Simulation summary

| formula | space group | theory | result |
|---|---|---|---|
| BaNiF4 | Cmc21 | r2SCAN | mass per unit volume 5.21 g cm⁻³; E$_{hull}$ (compound itself excluded from the hull) 1 meV/atom; energy of cohesion 4.94 eV per atom |
| tetragonal K$_4$Na$_2$Al$_2$H$_{11}$ | P4mm | evGW0 | theoretical bandgap energy 2.36 eV |